MgNi$_9$O$_{10}$ [P$\bar{1}$] was studied in HSE06, on the structure from r2SCAN+U, of the electrons alone, at long wavelengths, where its optical refractive index equals 2.201 and its linear birefringence equals 0.006. Within PBEsol, of the electrons alone, at long wavelengths, disilicon dinitride oxide [Cmc2$_1$] is found to have an optical refractive index of 1.845 and a linear birefringence of 0.111. Measurements on it find a refractive index of 1.74 (sinoite, at 589 nm, least principal value). Within r2SCAN+U, of the electrons alone, at long wavelengths, CsV$_3$O$_6$(SeO$_3$)$_2$ [P6$_3$] is found to have an optical refractive index of 2.054 and a linear birefringence of 0.299. LiYMgMoO$_6$ [P2$_1$] was studied in r2SCAN, of the electrons alone, at long wavelengths, where its optical refractive index equals 2.070 and its linear birefringence equals 0.078. calcite-type iron(III) borate was studied in HSE06, of the electrons alone, at long wavelengths, where its optical refractive index equals 2.102 and its linear birefringence equals 0.065. When it is measured, the refractive index is 2.1 (calcite type, single crystal, at 525 nm). spinel iron(II) orthogermanate was studied in HSE06, on the structure from r2SCAN, of the electrons alone, at long wavelengths, where its optical refractive index equals 2.055 and its linear birefringence equals 0.001. Within HSE06, on the structure from r2SCAN+U, of the electrons alone, at long wavelengths, Ba$_3$Fe$_3$SbSi$_2$O$_{14}$ [P321] is found to have an optical refractive index of 1.851 and a linear birefringence of 0.043. Within HSE06, on the structure from r2SCAN+U+rVV10, of the electrons alone, at long wavelengths, Li7W5O16 [P1] is found to have an optical refractive index of 2.094 and a linear birefringence of 0.328.